Formula; Symmetry; System; Theory; Remark; Surface energy [J/m²]
KCu2BS3; No. 62; (011) surface plane; r2SCAN+rVV10; -; 0.34
MnCo5Pt4; No. 12; (11-2) surface plane; r2SCAN; -; 1.80
La5Ge3; C2/m; (021) surface; r2SCAN; -; 0.85
GdGa23B8N32; No. 1; (10-2) surface plane; r2SCAN; may be polar; 1.96
Pt17Ge9; No. 38; (113) surface plane; r2SCAN; -; 1.24
Sr2Si3O8; No. 14; (001) surface plane; r2SCAN; -; 0.72
alpha-Cu3V2O8; No. 2; (001) surface plane; r2SCAN+U+rVV10; -; 0.74
Zr2W3Re; P4332; (210) surface; r2SCAN; -; 3.28
In2WO4; No. 5; (110) surface plane; r2SCAN+rVV10; -; 0.25
Pd2ZnSi; No. 225; (331) surface plane; r2SCAN; -; 1.07
ZrZnIn; No. 194; (11-20) surface plane; r2SCAN; -; 1.34
Sc4Ru2ZnGa; No. 123; (112) surface plane; r2SCAN; -; 1.56
Ba2O; No. 164; (10-11) surface plane; r2SCAN+rVV10; perhaps lowered by a distortion; 0.38
TlCu3S2; No. 164; (0001) surface plane; r2SCAN+rVV10; -; 0.30
PmCd2F7; P-1; (01-10) surface; r2SCAN+rVV10; -; 0.83
sudburyite (PdSb); P63/mmc; (10-11) surface; r2SCAN+rVV10; -; 1.02
Pd5Au4In; No. 65; (151) surface plane; r2SCAN; -; 1.18
Ti12Pt2Au4C9; No. 12; (001) surface plane; r2SCAN; -; 0.86
GaAl3O6; R3; (2-1-13) surface; r2SCAN+rVV10; -; 2.22
SrAgCuSiSe4; I-4; (001) surface; r2SCAN+rVV10; -; 0.45
cubic CaGeO3 perovskite; No. 221; (221) surface plane; r2SCAN+rVV10; perhaps lowered by a distortion; 1.49
RaAcS2; I41/amd; (100) surface; r2SCAN; -; 0.42
Ca3CrN3; Cmcm; (010) surface; r2SCAN; -; 0.80
PbGe51; R3; (0001) surface; r2SCAN; may be polar; 1.14
Rh2Ge3Te3; No. 148; (10-11) surface plane; r2SCAN; -; 0.75
Fe7Co; No. 229; (321) surface plane; r2SCAN; -; 2.70
LiLuTe2; P-3m1; (10-12) surface; r2SCAN; -; 0.39
Ca2Rh3Si; No. 166; (0001) surface plane; r2SCAN; -; 1.36
TaNiB; Pnma; (112) surface, no spin; r2SCAN; -; 3.28
LiAg3Ta4O12; No. 146; (10-11) surface plane; r2SCAN; -; 0.95
Cd11Zn4AlPTe15; Cm; (001) surface; r2SCAN; -; 0.27
Ti2SbTe2; No. 194; (0001) surface plane; r2SCAN; -; 0.08